compound; space group; case; method; work of adhesion to sapphire(0001) by r2SCAN [J/m²]
TiFe; Pm-3m; partner: sapphire(0001); DFT-r2SCAN; 2.65